Calculations on MgMn3TiO8 [P1, triclinic] with r2SCAN+U shifted to the HSE06 gap yield a refractive index at 589 nm approximately along c* of 2.13, an index of refraction at 8° to the b-axis for a wavelength of 589 nm of 2.30 and a refractive index at 589 nm for light polarized at 12° to a of 2.34.
Calculations on BaLa2PdO5 [P4/mbm, tetragonal] with r2SCAN shifted to the HSE06 gap yield an index of refraction at 589 nm for light polarized perpendicular to the c-axis of 2.20 and an index of refraction for c-polarized light (589 nm) of 2.25.
With r2SCAN shifted to the HSE06 gap, we obtain for Bi2O3 [P1, triclinic] a refractive index n for 589 nm light polarised at 43° to the c axis of 2.49, a refractive index at 589 nm for light polarized at 23° to a of 2.57 and a refractive index n for 589 nm light polarised at 53° to the c axis of 2.60.
Calculations on BiTeSe [C2/m] with r2SCAN+rVV10 shifted to the HSE06 gap yield a refractive index n for 589 nm light polarised at 9° to the c axis of 3.80, a refractive index at 589 nm nearly parallel to a* of 4.34 and an index of refraction along b at a wavelength of 589 nm of 4.82.
Calculations on RbRhH4 [P-1, triclinic] with r2SCAN shifted to the HSE06 gap yield an index of refraction at 20° to the b-axis for a wavelength of 589 nm of 1.85, a refractive index n for 589 nm light polarised at 47° to the c axis of 1.93 and a refractive index n along [100] at λ = 589 nm of 3.00.
Calculations on Na2USb2S6 [C2/m, monoclinic] with r2SCAN+rVV10 shifted to the HSE06 gap yield a refractive index n for 589 nm light polarised normal to (001) of 2.49, an index of refraction at 9° to the b-axis for a wavelength of 589 nm of 2.91 and a refractive index at 589 nm for light polarized at 9° to a of 3.00.
Calculations on CoInTiS3 [P2_1/m, monoclinic] with r2SCAN shifted to the HSE06 gap yield a refractive index at 589 nm for light polarized at 10° to a of 3.38, an index of refraction along b at a wavelength of 589 nm of 3.79 and a refractive index n for 589 nm light polarised at 36° to the c axis of 4.77.
Calculations on SrCaCuO2Br2 [I4mm, tetragonal] with r2SCAN+rVV10 shifted to the HSE06 gap yield an index of refraction at 589 nm for light polarized perpendicular to the c-axis of 2.19 and an index of refraction for c-polarized light (589 nm) of 1.87.
With r2SCAN+rVV10 shifted to the HSE06 gap, we obtain for PSe [C2/m, monoclinic] a refractive index n for 589 nm light polarised at 24° to the c axis of 2.62, a refractive index at 589 nm for light polarized at 34° to a of 3.21 and an index of refraction along b at a wavelength of 589 nm of 3.49.
Calculations on HgCdTe2 [I-42d, tetragonal] with r2SCAN+rVV10 shifted to the HSE06 gap yield an index of refraction at 589 nm for light polarized perpendicular to the c-axis of 3.40 and an index of refraction for c-polarized light (589 nm) of 3.39.
Calculations on AgZn2GaO4 [I-42m, tetragonal] with r2SCAN shifted to the HSE06 gap yield an index of refraction at 589 nm for light polarized perpendicular to the c-axis of 2.36 and an index of refraction for c-polarized light (589 nm) of 2.23.
With r2SCAN+rVV10 shifted to the HSE06 gap, we obtain for AgScSnTe3 [P2_1/m, monoclinic] an index of refraction along b at a wavelength of 589 nm of 5.11, a refractive index at 589 nm for light polarized at 26° to a of 5.23 and a refractive index n for 589 nm light polarised at 11° to the c axis of 6.06.
Calculations on triclinic LiVO(PO4) with r2SCAN+U shifted to the HSE06 gap yield a refractive index n for 589 nm light polarised at 33° to the c axis of 1.82, a refractive index at 589 nm for light polarized at 39° to a of 1.82 and an index of refraction at 5° to the b-axis for a wavelength of 589 nm of 2.05.
Calculations on KCd2GaO4 [I-42m, tetragonal] with r2SCAN shifted to the HSE06 gap yield an index of refraction at 589 nm for light polarized perpendicular to the c-axis of 2.05 and an index of refraction for c-polarized light (589 nm) of 2.02.
Calculations on Cs2SnSe3 [C2/m] with r2SCAN+rVV10 shifted to the HSE06 gap yield an index of refraction along b at a wavelength of 589 nm of 2.13, a refractive index at 589 nm nearly parallel to a* of 2.26 and a refractive index n for 589 nm light polarised at 7° to the c axis of 2.28.
With r2SCAN+rVV10 shifted to the HSE06 gap, we obtain for K2ZnSnBr6 [R3, rhombohedral] an index of refraction at 589 nm for light polarized perpendicular to the c-axis of 1.94 and an index of refraction for c-polarized light (589 nm) of 1.88.
Calculations on K3CeNp2S6 [C2/m, monoclinic] with r2SCAN+rVV10 shifted to the HSE06 gap yield a refractive index n for 589 nm light polarised normal to (001) of 2.15, a refractive index at 589 nm for light polarized at 12° to a of 2.99 and an index of refraction at 12° to the b-axis for a wavelength of 589 nm of 2.99.
Calculations on RbAgNpSe3 [Cmcm, orthorhombic] with r2SCAN+rVV10 shifted to the HSE06 gap yield a refractive index n along [100] at λ = 589 nm of 3.03, an index of refraction along b at a wavelength of 589 nm of 2.57 and an index of refraction for c-polarized light (589 nm) of 3.91.
Calculations on MgB7 [Imma] with r2SCAN shifted to the HSE06 gap yield a refractive index n along [100] at λ = 589 nm of 3.07, an index of refraction along b at a wavelength of 589 nm of 3.21 and an index of refraction for c-polarized light (589 nm) of 3.07.
With r2SCAN shifted to the HSE06 gap, we obtain for CsTl [Fddd, orthorhombic] a refractive index n along [100] at λ = 589 nm of 2.94, an index of refraction along b at a wavelength of 589 nm of 2.47 and an index of refraction for c-polarized light (589 nm) of 2.65.
With r2SCAN+U+rVV10 shifted to the HSE06 gap, we obtain for RbCaFe2Br8 [P-1, triclinic] a refractive index at 589 nm for light polarized at 9° to a of 1.95, a refractive index at 589 nm approximately along c* of 1.97 and an index of refraction at 10° to the b-axis for a wavelength of 589 nm of 2.02.
With r2SCAN shifted to the HSE06 gap, we obtain for RbNd(CO3)2 [C2/c, monoclinic] a refractive index n for 589 nm light polarised at 22° to the c axis of 1.58, an index of refraction along b at a wavelength of 589 nm of 1.69 and a refractive index at 589 nm for light polarized at 43° to a of 1.70.
With r2SCAN shifted to the HSE06 gap, we obtain for Ca10(AsO4)6(CO3) [P1, triclinic] an index of refraction at 22° to the b-axis for a wavelength of 589 nm of 1.73, a refractive index at 589 nm for light polarized at 22° to a of 1.74 and a refractive index n for 589 nm light polarised at 47° to the c axis of 1.74.
Calculations on BaSrHfZrO6 [P21] with r2SCAN shifted to the HSE06 gap yield an index of refraction along b at a wavelength of 589 nm of 2.03, an index of refraction for c-polarized light (589 nm) of 2.03 and a refractive index n along [100] at λ = 589 nm of 2.04.